DFT results

At the r2SCAN+rVV10 level, orthorhombic CmSI [Pmmn] shows a calculated density of 6.30 g/cm3, a signed distance to the hull of all other phases (positive above) of 34 meV per atom and an E_coh of 4.82 eV atom⁻¹.
According to PBEsol, Ti2Co3CuGa2 [P4/nmm] has a calculated density of 8.09 g/cm3, a signed distance to the hull of all other phases (positive above) of 5 meV per atom and a N(EF) of 0.49 per eV per atom.
According to r²SCAN, monoclinic Gd2IrO5 [C2/m] has a calculated density of 8.77 g/cm3, a signed distance to the hull of all other phases (positive above) of 35 meV per atom, an E_coh of 6.34 eV atom⁻¹ and a N(EF) of 0.07 per eV per atom.
According to HSE06, tetragonal Mn5Fe2S8 [I4/mmm] has a calculated E_gap of 0.00 eV.
At the LAK level, Sr4SiP4 [P-43n] shows a calculated min. direct gap of 1.90 eV and a calculated energy gap including spin-orbit interaction of 1.88 eV.
According to AFQMC on cohesion (with the RPA's size correction), tetragonal CuGa2AsSe2 [I-4m2] has a cohesive energy from auxiliary-field quantum Monte Carlo of 3.49 eV atom⁻¹ and a ratio of the correlation contribution to the total cohesive energy of 47 %.
At the r²SCAN level, tetragonal BaPd2Si2 [I4/mmm] shows a bulk modulus K of 55 GPa.
According to r2SCAN+rVV10, orthorhombic Sc4As3 [Pnma] (remark: the magnetic order is undecided) has a maximum local magnetic moment of 0.27 μB, a spontaneous magnetization of 0.11 T, a spin polarization ratio at the Fermi energy (absolute value) of 9 % and a min(E_non-FM) − EFM of 0.0 meV per magnetic atom.
According to r2SCAN+rVV10, LaMg2MnGaP4 [P3m1] has a calculated density of 3.84 g/cm3, a signed distance to the hull of all other phases (positive above) of 58 meV per atom, an E_coh of 4.04 eV atom⁻¹ and a N(EF) of 0.06 per eV per atom.
According to r2SCAN+U, Ni2Rh2O5 [R-3m] has a calculated density of 7.19 g/cm3 and a signed distance to the hull of all other phases (positive above) of 139 meV per atom.
At the r2SCAN+rVV10 level, orthorhombic Ag2Zn3SiAs4 [Pmma] shows a V/N of 20.2 Å³ per atom.
At the r2SCAN+rVV10 level, the (100) surface of PtSbS [P213] shows a VBM depth below vacuum of 5.05 eV.
According to r2SCAN+U, MnGeO2(BO3) [P21/c] has a calculated density of 4.97 g/cm3 and a signed distance to the hull of all other phases (positive above) of 22 meV per atom.
At the r2SCAN+rVV10 level, ZrCoNi2P [F-43m] shows a calculated E_gap of 0.00 eV.
At the r²SCAN level, MoRh2Cu [Pmc21] shows a formation enthalpy of -0.16 eV atom⁻¹.
At the r²SCAN level, Fe4Ni2Pt [P4/mmm] shows a maximum local magnetic moment of 3.17 μB, a spontaneous magnetization of 1.86 T, a spin polarization ratio at the Fermi energy (absolute value) of 51 % and a min(E_non-FM) − EFM of 26 meV per magnetic atom.